Computed values

Task: estimate the PBEsol result for Pt₂RuSc₃ (No. 123).
Answer: elastic constant C33 250.0 GPa, elastic constant C44 60.16 GPa, Poisson's ratio (Hill average) 0.335, longitudinal speed of sound in a polycrystal 4.774 km/s, transverse speed of sound in a polycrystal 2.380 km/s and elastic Debye temperature 310.8 K

Q: What does PBEsol give for TlMgCsCl₆ (No. 149)?
A: The elastic constant C33 is 18.20 GPa, the elastic constant C44 is 6.23 GPa, the Poisson's ratio (Hill average) is 0.327, the longitudinal speed of sound in a polycrystal is 2.760 km/s, the transverse speed of sound in a polycrystal is 1.399 km/s and the elastic Debye temperature is 146.2 K.

Task: estimate the PBEsol result for Nb₂TiCN₂ (No. 139).
Answer: elastic constant C33 519.8 GPa, elastic constant C44 125.4 GPa, Poisson's ratio (Hill average) 0.264, longitudinal speed of sound in a polycrystal 8.412 km/s, transverse speed of sound in a polycrystal 4.763 km/s and elastic Debye temperature 722.9 K

Q: What does HSE06 give for AlHf₄C₃ (No. 194)?
A: The elastic constant C33 is 333.3 GPa, the elastic constant C44 is 143.2 GPa and the Poisson's ratio (Hill average) is 0.174.

Q: What does HSE06 give for Ti2W5 (R-3m)?
A: The elastic constant C33 is 434.0 GPa, the elastic constant C44 is 95.46 GPa and the Poisson's ratio (Hill average) is 0.341.

Q: What does PBEsol give for Ti₃Al₄C₆ (No. 166)?
A: The elastic constant C33 is 380.8 GPa, the elastic constant C44 is 129.0 GPa and the Poisson's ratio (Hill average) is 0.242.

Task: estimate the r2SCAN result for SnC₅Si₂ (No. 82).
Answer: elastic constant C33 414.2 GPa, elastic constant C44 223.5 GPa, Poisson's ratio (Hill average) 0.177, Vickers hardness (empirical estimate) 27.81 GPa, longitudinal speed of sound in a polycrystal 9.945 km/s and transverse speed of sound in a polycrystal 6.227 km/s

Q: What does PBEsol give for SrCu2Sn (P63/mmc)?
A: The elastic constant C33 is 76.00 GPa, the elastic constant C44 is 15.55 GPa, the Poisson's ratio (Hill average) is 0.283, the longitudinal speed of sound in a polycrystal is 3.849 km/s, the transverse speed of sound in a polycrystal is 2.116 km/s and the elastic Debye temperature is 250.0 K.